Simulation summary

formula  symmetry  system  method  remark  ²⁹Si isotropic hyperfine coupling constant [MHz]  ²⁹Si dipolar hyperfine coupling T (A∥ = a_iso + 2T) [MHz]
diamond cubic Si  Fd-3m  B on Si's site next to interstitial Cr, charge +1, spin 2, about Cs symmetry, nucleus: Si with 1 B at 2.09 Å and 3 Si at 2.39 Å, 4.32 Å from the atom with the most spin  HSE06 hybrid DFT  the isotropic part lacks core polarization  -8.59  -0.38